Computed values

When NaLiNb4O10 in C2/m is calculated with r²SCAN (remark: doubtful: it includes the strain energy of another functional's geometry), the mixing energy relative to NaNb2O5 and LiNb2O5 in the Cmmm structure is 0.021 meV/atom.